| crystal | space group | system | functional | DOS within ~0.4 eV of EF [states/eV per atom] |
|---|---|---|---|---|
| Pd2In3 | P-3m1 | Pt substituting for Pd, 1 in 12 | PBEsol | 0.276 |